SrW2O6 (space group C2/m, no. 12) (-1.5% biaxial strain in the (001) plane, other dimensions held) was studied in HSE06, where its calculated Eg (direct) equals 2.563 eV and its average in-plane stress (tensile positive) equals -5.635 GPa.

HIrS2 (space group P3m1, no. 156) was studied in HSE06, where its calculated Eg (direct) equals 2.853 eV.

InAlN2 (space group R-3m) (at 7.5 GPa) was studied in HSE06, where its calculated Eg (direct) equals 3.823 eV. Experimentally, Al0.5In0.5N (alloy, wurtzite, P63mc) has an optical gap of 2.56 eV (film, sputtered on sapphire, degenerate n-type 10^20-10^21 cm-3, Burstein-Moss shifted).

La2Br4ICl (space group Amm2, no. 38) was studied in HSE06, where its calculated Eg (direct) equals 3.453 eV.

Sc4SeTe5 (space group R-3m, no. 166) was studied in HISS, where its calculated Eg (direct) equals 2.012 eV.

Ca6ZrO8 (space group Fm-3m) was studied in LDA, where its calculated Eg (direct) equals 3.948 eV.

Ga4AlP4As (space group Imm2, no. 44) (-0.8% biaxial strain in the (010) plane) was studied in DD-r2SCANH, where its calculated Eg (direct) equals 2.206 eV.

Fr2NbSeCl5 (space group I4mm, no. 107) (-3% uniaxial strain along [001]) was studied in HSE06, where its calculated Eg (direct) equals 2.748 eV.

Within HSE06, Ga4CO4 (space group I-4, no. 82) (+1% uniaxial strain along [110]) is found to have a calculated Eg (direct) of 3.485 eV.

K2TlInCl8 (space group I-4, no. 82) (at 3 GPa) was studied in DD-r2SCANH, where its calculated Eg (direct) equals 5.670 eV.

Within TASK, ScInS2 (space group R3m) is found to have a calculated Eg (direct) of 2.162 eV.

Within GGA-PBEsol, InGaAs2 (space group Cm, no. 8) (+1.5% biaxial strain in the (001) plane) (remark: doubtful: the gap is so narrow that the bands may be crossed or inverted) is found to have a calculated Eg (direct) of 0.022 eV. Measurements on Ga0.5In0.5As (alloy, F-43m) find a band gap of 0.72 eV (polycrystal, 300 K, direct, n = 5e16 to 2.5e18 cm-3, photoconductivity).

Ca2NI (space group P63/mmc) (+3% biaxial strain in the (10-10) plane, other dimensions held) was studied in r2SCAN+D3(BJ)-ATM, where its calculated Eg (direct) equals 2.794 eV.

BaSrW2O8 (space group I-4, no. 82) was studied in HSE06, where its calculated Eg (direct) equals 6.156 eV.

Within GGA-PBEsol, delafossite copper aluminum oxide (space group R-3m, no. 166) (+1.5% biaxial strain in the (10-10) plane, other dimensions held) is found to have a calculated Eg (direct) of 2.491 eV.

Within GGA-PBEsol, LiNbRhIn (space group F-43m, no. 216) is found to have a calculated Eg (direct) of 1.006 eV.